We ran HSE06-D3(BJ)//r²SCAN+rVV10 on the etch step (*Ge)(*Si)(*SiCl)SiCl + HCl(g) → (*Ge)(*SiCl)SiCl2 + *SiH (HCl breaking the Si-Si back bond; Ge in place of one of the site's Si neighbours) on chlorine-passivated Si(100)-2×1 surface with one chlorine atom on each dimer atom (cell area 1.18 nm²) (remark: its k-points omit Γ, so the gap may be too wide) and found that its calculated HOMO–LUMO gap of the thin slab before the step, including surface states is 1.95 eV, its pre-reaction highest occupied energy level of the slab with respect to vacuum is -6.51 eV, its E_LUMO (slab, before reaction, vs. vacuum) is -4.56 eV, its calculated thin-slab energy gap at the reaction saddle point, taking surface states into account is 1.95 eV and its calculated Eg of the thin slab with adsorbed products, surface states included is 2.04 eV.